Computed values

Compound & System & Functional & Remark & Initial-state ΔBE(O 1s) vs. the O mean in the defect-free film [eV] \\
\hline
amorphous InGaZnO4 & O atom (neighbours Ga at 1.84 Å (which has 4 O), Ga at 1.85 Å (4 O), In at 2.21 Å (6 O)), no defects, quench #8 & r2SCAN & not checked against measurements; a learned potential made the glass & 0.30 \\